First-principles data

Q: What does DFT-r2SCAN give for neutral Zn on the Ti site (Zn(Ti)) (next to 3 N) in Ti₃ZnCN (space group P3̄m1) (calculated in a cell of 48 atoms)?
A: The density of states within about 0.4 eV of the Fermi level is 0.416 states/eV per atom.